DFT results

single Co adatom on 3%-biaxially-tensile-strained graphene by r2SCAN+rVV10 → distance to the nearest C atom (at the easiest hop's saddle) 2.03 Å, height above the clean surface's outermost atom (at the easiest hop's saddle) 1.98 Å, Bader charge (at the easiest hop's saddle) 0.30 e, magnitude of its Hirshfeld spin moment (at the easiest hop's saddle) 2.76 μB
one Co atom coadsorbed with 0.25 monolayer of C on Cu(111) by r2SCAN+rVV10 (remark: the adatom is metastable, as it's lower once it enters or rearranges the surface; functionals disagree on its spin; the added element's arrangement is assumed) → distance to the nearest C atom (at its lowest site) 1.73 Å, height above the clean surface's outermost atom (at its lowest site) 0.79 Å, Bader charge (at its lowest site) 0.57 e, magnitude of its Hirshfeld spin moment (at its lowest site) 1.21 μB
Zn monomer on bare TaC(100) by r2SCAN+rVV10 → distance to the nearest C atom (at its lowest site) 2.30 Å, height above the clean surface's outermost atom (at its lowest site) 2.11 Å, Bader charge (at its lowest site) -0.02 e, magnitude of its Hirshfeld spin moment (at its lowest site) 0.00 μB